r2SCAN gives CuZnF5 [C2/m] (on the lattice of CuHgF5) a density of states within about 0.2 eV of the Fermi level of 0.207 states/eV per atom, a spin polarisation near the Fermi level of 36.83 % and a largest spin moment on one atom of 1.126 μB. LAK gives Hf2Ni4ZnGa [P-3m1] a density of states within about 0.2 eV of the Fermi level of 0.611 states/eV per atom. PBEsol gives CaIr2Sn7 [I4/mmm] a density of states within about 0.2 eV of the Fermi level of 0.433 states/eV per atom. HSE06 predicts that LaRu2In2B [P4/mmm] has a density of states within about 0.2 eV of the Fermi level of 0.249 states/eV per atom.